Simulation summary

compound & system & theory & remark & calculated electronic bandgap at the Gamma point (periodic sheet, 94 atoms) [eV] \\
\hline
one Cl2 molecule on free-standing monolayer h-BN with a ten-atom hole (two fused rings) whose 8 rim atoms each carry one H & the relaxed defect's two sides differ, and one is called the upper, in its well within the opening & HSE06-D3(BJ) on r2SCAN+rVV10 geometries & the molecule can also react with the sheet & 2.77 \\